Computed values

TlCuTe (Pnma, no. 62), temperature: 300 by a constant relaxation time in r²SCAN with spin-orbit coupling -> Seebeck coefficient without doping at 300 K -121 μV/K
Ca₂Pd (I4/mmm, no. 139) by r²SCAN+rVV10 -> volume 27.9 Å³ per atom